Computed values

| crystal | symmetry | system | functional | formation energy E_f [eV] |
|---|---|---|---|---|
| In3P2As | I-4m2 | neutral O interstitial, 30-atom cell, from the pure elements | SevenNet-l3i5+D3(BJ) (machine-learned potential) | -1.03 |